{"compound": "rhombohedral YOF", "space_group": "R-3m", "system": "substitutional Pt on the Y site, in the growth that favours it most, with chemical potentials relative to the elements of 0 eV for Pt and -8.07 eV for Y", "method": "r²SCAN with HSE06 band edges", "remark": "not checked against measurements", "E_form at the VBM (q = -3) [eV]": 14.29, "formation energy with the Fermi level at midgap [eV]": 1.86}
{"compound": "zinc-blende GaSb", "space_group": "F-43m", "system": "Sc on Ga's site, in the growth that favours it most, with chemical potentials relative to the elements of -2.27 eV for Sc and -0.42 eV for Ga", "method": "r²SCAN+rVV10 with HSE06 band edges", "remark": "an unsure finite-size correction; not checked against measurements", "E_form at the VBM (q = 0) [eV]": 1.71, "E_form at the VBM (q = -1) [eV]": 2.94, "E_form at the VBM (q = -2) [eV]": 4.36, "formation energy with the Fermi level at midgap [eV]": 1.71}
{"compound": "ordered Hf0.5Zr0.5O2", "space_group": "P-1", "system": "substitutional Ga on the Hf site, an ordered alloy, in the growth that favours it most, with chemical potentials relative to the elements of -3.57 eV for Ga and -9.21 eV for Hf", "method": "r²SCAN with HSE06 band edges", "remark": "not checked against measurements", "E_form at the VBM (q = +1) [eV]": 1.56}
{"compound": "cubic ordered Ga0.25Al0.75P", "space_group": "P-43m", "system": "Zn in an interstitial position, an ordered alloy, with the pure elements as reservoirs", "method": "HSE06", "remark": "a lower state may be missing; the guest may have taken a host atom's site; not checked against measurements", "E_form at the VBM (q = 0) [eV]": 2.59}